formula  symmetry  functional  remark  energy difference ΔE with respect to the Pm arrangement having 62% dissimilar-atom pairs [meV per atom]
SnGe3STeSe2  Aem2  mBEEF  doubtful: it includes the strain energy of another functional's geometry  10.05